First-principles data

When the (F_O–Fe_Ga) defect complex in beta-gallium sesquioxide (ground-state configuration in each charge state) is calculated with DFT-r2SCAN (remark: the pair may not be bound; the supercell may bias an open shell's anisotropy; not checked against measurements), the slope of the formation energy with tensile biaxial strain in the (001) plane (charge +2, Fermi level at the valence band top) is 14 meV/% and the slope of the formation energy with tensile strain under uniaxial stress along [100] (charge +2, Fermi level at the valence band top) is 50 meV/%. When the (Ga_Al–Hf_Al) defect complex in alpha-aluminum(III) oxide (charge 0, spin 1/2, about C3 symmetry, nucleus: Al with 6 O at 1.80 to 2.00 Å, 2.91 Å from the atom with the most spin, mean of 3 alike) is calculated with r²SCAN on HSE06 geometries (remark: this charge is never the stable one; the isotropic part lacks core polarization), the isotropic ²⁷Al hyperfine coupling a is -3.19 MHz and the axial ²⁷Al hyperfine coupling b (A∥ = a + 2b) is 0.51 MHz. We ran r²SCAN+rVV10 on interfacial-region C adatom dangling bond, hollow site, 3 × Si back bonds, SiO2 on polar 4H-SiC, model 3 (0.5 Å into the amorphous SiO2 from interface 1, the Si face, (0001), of 4H-SiC against SiO2, total charge 0, reaction: C• + H2 → C-H + H) (remark: one path at one site in one model; the same calculation in HSE06 missed its lab check) and found that its energy of the transition state relative to the neutral dangling bond alone and H2 in the gas is 0.34 eV and its reaction energy from separated reactants to separated products is -0.04 eV. When He trapped at a vacancy of Ta in TaC in Fm-3m is calculated with r²SCAN+rVV10 on rescaled r²SCAN geometries (remark: not checked against measurements), the log10 of the vacancies per host atom needed to trap half of the He (100 °C) is -68.3, the log10 of the vacancies per host atom needed to trap half of the He (400 °C) is -38.0 and the log10 of the vacancies per host atom needed to trap half of the He (800 °C) is -23.9. We ran rev-vdW-DF2 on Ir(C2H4)2(acac) adsorbed on Ir(211) precovered with 2.2 B per nm² (1.82 nm² cell, acac: acetylacetonate) (remark: it may split as it lands) and found that its longest C-C bond length within the adsorbate is 1.51 Å, its C-H bond length within the adsorbate is 1.18 Å, its longest Ir-O bond length within the adsorbate is 2.22 Å and its longest C-O bond length within the adsorbate is 1.39 Å. We ran HSE06 ΔSCF on r²SCAN geometries on the (N_O–Si_Hf) defect complex in ordered Hf0.5Zr0.5O2 in No. 7 (polar orthorhombic phase, Hf and Zr in alternate (001) planes, charge +3, on the O site with 2 Hf at 2.04 to 2.13 Å and 1 Zr at 2.17 Å, atom: N with 2 O at 1.46 to 1.47 Å and 1 Si at 1.81 Å, part of the defect) (remark: such values missed their lab check) and found that its core-level N 1s binding-energy shift (relative to N on O's site at charge -1) is 6.37 eV. When HCOOH adsorbed on single-layer WS2 without a substrate (molecular adsorbate, areal density 0.72 nm⁻²) is calculated with rev-vdW-DF2//r²SCAN+rVV10 (remark: not checked against measurements), the adsorption energy (negative if bound) is -0.22 eV. We ran optB86b-vdW on r²SCAN geometries on vacancy-assisted Sc migration in niobium subnitride in No. 162 (replacing niobium, with a niobium-site vacancy as its partner) (remark: the same calculation in r2SCAN missed its lab check) and found that its activation energy of diffusion at a fixed vacancy concentration is 3.14 eV.